Calculated properties

compound & symmetry & system & theory & result \\
\hline
trigonal GaAlN$_2$ & P3m1 & - & DFT (r2SCAN) & volume per atom 10.9 Å³/atom \\
monoclinic NaZnInWN$_4$ & Pc & - & hybrid DFT (HSE06) & computed energy gap 3.11 eV \\
triclinic CaP$_3$NOF$_{18}$ & P1 & - & r2SCAN+rVV10 & formation enthalpy -2.76 eV/atom \\
monoclinic Fe$_3$Al$_2$B$_2$ & P2/m & - & DFT (r2SCAN) & B$_0$ 183 GPa \\
YAlB4 & Cmmm & spin-orbit: if heavy & DFT (r2SCAN) & minimum over directions of the phonon-limited resistivity ρ at 300 K (r2SCAN, with SOC correction if any) 6.28 micro-ohm cm; r2SCAN electrical resistivity anisotropy ratio (max/min, including any SOC correction) 3.21; Ziman resistivity ρ$_e$-ph at T = 77 K (r²SCAN plus SOC correction, if any) 0.48 micro-ohm cm; phonon-limited temperature coefficient of resistivity α (300 K) 0.544 % per K; r2SCAN Drude scattering time τ of electrons at 300 K, including any SOC correction 24.4 fs; plasma frequency (r2SCAN, with any SOC correction) 4.27 eV \\
rhombohedral CdZnTeSe & R3m & - & hybrid DFT (HSE06) & computed minimum direct band gap 1.65 eV \\
gamma-aluminium oxyhydroxide & Cmc2$_1$ & - & DFT (r2SCAN) & d$_h$ 6.2 pC/N; minimum principal piezoelectric strain coefficient for a field along the polar axis 0.2 pC/N; maximum shear-mode piezoelectric charge coefficient 10.6 pC/N; maximum thickness-shear electromechanical coupling coefficient k² 15.9 % \\
Mn2FeCo3AlSi & Pmm2 & - & DFT (r2SCAN) & highest magnetic moment on any atom 3.19 Bohr magnetons; μ$_{0M}$ 1.03 T; spin polarization ratio at the Fermi energy (absolute value) 100 % \\